Simulation summary

1. PbHg2ZnSe4 (space group R3m, No. 160): HSE06 calculated density 6.840 g/cc, average nearest-neighbour interatomic distance 2.642 Å, cell parameter a 4.293 Å, lattice parameter c 45.16 Å, average Se-site bond length (first coordination sphere) 2.674 Å